Calculated properties

Pt3Fe3Ti2 (111) surface [Pmmm] | r2SCAN meta-GGA | electron work function 4.36 eV
Fe2NdGe2 (103) surface [I4/mmm] | r2SCAN meta-GGA | electron work function 3.87 eV
Ga2NiCa (130) surface [Cmcm], without spin polarization | r2SCAN meta-GGA | electron work function 3.59 eV
NiCrP (101) surface [Pnma] | r2SCAN meta-GGA | electron work function 4.26 eV
IrLa4O7 (20-3) surface [C2/m] | r2SCAN meta-GGA | electron work function 3.57 eV
IrY3O6 (0001) surface [R-3] | r2SCAN meta-GGA | electron work function 4.72 eV
HfTa2B6 [P6/mmm], (11-21) surface | r2SCAN meta-GGA | electron work function 4.35 eV
Al6C3N2 (0001) surface [R-3m] | r2SCAN meta-GGA | electron work function 3.64 eV